DFT results

Task: estimate the DFT (r2SCAN) result for Pd2Au5Zn5 (space group C2/m).
Answer: reflectance (450 nm) 51 %, reflectance (550 nm) 60 %, reflectance (633 nm) 76 % and reflectance (650 nm) 79 %

Q: What does DFT (r2SCAN) give for ScTaFeRu (space group F4̄3m)?
A: The reflectance (450 nm) is 53 %, the reflectance (550 nm) is 53 %, the reflectance (633 nm) is 51 % and the reflectance (650 nm) is 51 %.